Computed values

With r²SCAN, we obtain for B2 Fe1 V2 (space group P4/mbm, No. 127) a site magnetic moment (max.) of 2.12 Bohr magnetons, a saturation magnetization of 0.00 T, an abs(P(E_F)) of 0.00 % and an energy of the lowest non-ferromagnetic order relative to the ferromagnetic state of -44 meV per magnetic atom.
As measured, NdCrO3 (Pnma) has an ordered moment of 2.6 μB (orthorhombic perovskite, for Cr, neutron diffraction). With r2SCAN+U+rVV10, we obtain for orthorhombic neodymium chromite (remark: 4f moments left out) a site magnetic moment (max.) of 2.36 Bohr magnetons, a saturation magnetization of 0.00 T and an energy of the lowest non-ferromagnetic order relative to the ferromagnetic state of -50 meV per magnetic atom.